Calculated properties

formula, symmetry, functional, shear modulus G [GPa], E-modulus [GPa], Poisson's ratio σ, D_calc [g/cm^3], inverse volume compressibility [GPa], universal anisotropy, experimental value
C30H18O6, P-1, r2SCAN+rVV10, 5.0, 13.1, 0.32, 1.51, 11.5, 2.5, -
Ti-V-Rh compound Ti2VRh9, P4/mmm, r²SCAN, 150, 378, 0.26, 10.8, 261, 0.45, -
Zr-Co-Pt compound Zr6CoPt2, Amm2, r²SCAN, 32.2, 89.4, 0.39, 9.34, 133, 0.13, -
rhodium fluoride RhF3, Pnma, r²SCAN, 33.8, 86.7, 0.28, 5.49, 65.3, 6.0, -
zinc tin oxide ZnSnO3, R-3c, r²SCAN, 88.5, 230, 0.30, 6.76, 185, 0.17, -
Sr-Ir-Bi compound SrIr4Bi12, Im-3, r2SCAN+rVV10, 40.0, 104, 0.30, 12, 86.9, 0.69, -
C2N3S3, P2_1/c, r2SCAN+rVV10, 8.3, 21.0, 0.27, 2.24, 13.7, 1.8, -
C12H16CoN6O2S2, P-1, r2SCAN+rVV10, 6.0, 15.8, 0.31, 1.64, 13.4, 4.5, -
MnCO3, P2/c, r2SCAN+U, 34.8, 94.4, 0.35, 3.56, 105, 1.9, "MnCO3 (R-3c): bulk modulus 107 GPa; MnCO3 (hexagonal, R-3c): density 3.7 g/cm³ (298 K)"
Mg-Zn-Ga compound Mg2Zn2Ga, Immm, r²SCAN, 31.8, 81.7, 0.28, 4.62, 61.6, 1.6, -
barium yttrium silver telluride BaYAgTe3, P2_1/m, r2SCAN+rVV10, 20.2, 51.4, 0.27, 5.97, 36.3, 0.87, -
Mg-In-Sn compound Mg2In3Sn4, C2/m, r²SCAN, 11.3, 30.3, 0.34, 6.00, 26.7, 9.4, -